Calculated properties

PBEsol on HSE06 geometries gives Sc on Hf's site next to W on Hf's site in monoclinic HfO2 (P21/c) (charge 0, spin 1/2, about C1 symmetry, nucleus: W with 7 O at 1.90 to 2.22 Å, part of the defect and with the most spin) (remark: transition-metal guests' couplings missed their lab check; much of the isotropic part may be the PAW potential's error; the PAW potential made test molecules' isotropic parts too large; the orbital term is left out, and may be large; the isotropic part lacks core polarization) an isotropic ¹⁸³W hyperfine coupling a of -107 MHz.